Computed values

At the LDA level, Si in Ge(001) (strain −3%, Δμ_Sb = −0.12 eV) shows an excess surface free energy per unit area of 0.513 J/m², a distance to the nearest phase transition of 0.52 eV and an energy of the segregated relative to the unsegregated state of 0.0532 eV.

According to r²SCAN, C in Si(001) (strain +2.4%, Δμ_Sb = −0.48 eV) has an excess surface free energy per unit area of 0.770 J/m², a potential at the clearing threshold of -1.13 eV, an average surface stress f of 0.0793 N/m and a distance to the nearest phase transition of 0.61 eV.